3C-SiC (F-43m), H on C's site, neutral, 1 unpaired electron, H relaxed off the site by r²SCAN + T-matrix and Boltzmann transport (remark: this method missed its lab check; leaves out scattering by the defect's spin or reorientation; may not be converged in the phonon mesh) → lattice thermal conductivity at 300 K (1e17 defects/cm³) 502 W/(m K), lattice thermal conductivity at 300 K (1e18 defects/cm³) 480 W/(m K), lattice thermal conductivity at 300 K (1e19 defects/cm³) 368 W/(m K), lattice thermal conductivity at 300 K (1e20 defects/cm³) 189 W/(m K)